Calculated properties

Cs₂MgSnTe₄(100) in I4̄2m, 13.6 Å film by PBEsol+D3(BJ) => E_vac − E_CBM 3.83 eV
HfNH(110) in F4̄3m, 10.4 Å film by r²SCAN => E_vac − E_CBM 2.42 eV
SnSe₅ in C2/m, sheet, 1 layer by LDA => E_vac − E_CBM 5.47 eV
Mg₂HfO₄(100) in C2/m, 21.1 Å film by HSE06 => E_vac − E_CBM 1.78 eV
BaO₆Cl₂(010) in Fdd2, 6.7 Å film by r2SCAN+rVV10 => E_vac − E_CBM 1.50 eV
Ba4P2O in Cmce, (110) surface, 6.5 Å film by r²SCAN => E_vac − E_CBM 1.46 eV
Ca₂LaTaO₆(010) in C2/m, 5.9 Å film by r2SCAN+D3(BJ)-ATM => E_vac − E_CBM 2.14 eV
InAlS₃ in Cmc2₁, sheet, 2 layers by rVV10 => E_vac − E_CBM 5.15 eV
NaN₃ (sodium azide) in R3̄m, (101̄0) slab, 7.4 Å film by HSE06 => E_vac − E_CBM 2.35 eV
MgCd₂S₂Se(100) in Imm2, 6.2 Å film by mTASK => E_vac − E_CBM 2.44 eV
PbCd₂SeTe₂(010) in Cm, 6.8 Å film by LDA => E_vac − E_CBM 4.05 eV
SrGe₂P₂ in R3̄m, sheet, 1 layer by rVV10 => E_vac − E_CBM 3.76 eV
AgGaS2 in Pna21, (010) surface, 11.9 Å film by HISS => E_vac − E_CBM 3.80 eV
SnGe2 in C2/m, (100) surface, 9.0 Å film, hydrogen-capped by r²SCAN => E_vac − E_CBM 4.05 eV
alpha-zirconium nitride chloride in Pmmn, sheet, 2 layers by LDA => E_vac − E_CBM 4.95 eV
SiC (silicon carbide) in R3m, sheet, 2 layers by HSE06 (remark: doubtful) => E_vac − E_CBM 2.42 eV; vs experimental value: SiC (α (hexagonal), P63mc): electron affinity 3.3 eV
In₂Ga₃P₄As(010) in Cm, 8.0 Å film by LDA => E_vac − E_CBM 4.25 eV
CaMgS2 in Cmcm, (001) surface, 10.9 Å film by HISS => E_vac − E_CBM 1.50 eV
Hg₂SeTe(100) in Pmn2₁, 13.4 Å film by PBEsol+D3 => E_vac − E_CBM 4.65 eV
Cs2CeI6 in Fm-3m, (111) surface, 6.8 Å film by PBEsol => E_vac − E_CBM 4.95 eV
Nb₂Mo₂S₃Se₅ in Cm, sheet, 1 layer by HSE06+D3(BJ) (remark: doubtful) => E_vac − E_CBM 5.63 eV
La₂Pt₂SbP(112̄0) in P3m1, 8.8 Å film by PBEsol => E_vac − E_CBM 3.75 eV
AlBN2 in Pc, (010) surface, 11.3 Å film by TM => E_vac − E_CBM 2.09 eV
GaAlCl4 in P21/c, (001) surface, 14.1 Å film by HSE12 => E_vac − E_CBM 2.21 eV
SrPtO₃(112̄0) in R3̄, 11.1 Å film by MS1 => E_vac − E_CBM 3.44 eV
SrSeO₃ (strontium selenite) in P2₁/m, (100) slab, 12.6 Å film by HSE12 => E_vac − E_CBM 0.69 eV
K₂TlBr₃(001) in Immm, 20.9 Å film by LDA => E_vac − E_CBM 1.92 eV
Na3SbCo2O6 in C2/m, (010) surface, 13.6 Å film by r²SCAN => E_vac − E_CBM 2.55 eV
fergusonite lutetium niobate(010) in C2/c, 16.2 Å film by r²SCAN => E_vac − E_CBM 3.73 eV
ScVO₄ (scandium vanadate) in P2/c, (010) slab, 10.4 Å film by PBEsol => E_vac − E_CBM 5.39 eV
CaZn2P2 in P-3m1, (10-11) surface, 9.2 Å film by vdW-DF2 => E_vac − E_CBM 4.05 eV
Zn₂SnO₄ (zinc orthostannate) in Cmmm, (110) slab, 9.6 Å film by r²SCAN => E_vac − E_CBM 4.64 eV; vs experimental value: Zn2SnO4 (Fd-3m): electron affinity 4.1 eV